Simulation summary

Bi2TaNbO8 (space group C2) by AM05 (remark: doubtful: it includes the strain energy of another functional's geometry) -> energy of mixing from BiNbO4 and BiTaO4 in the C2/c structure 0.758 meV/atom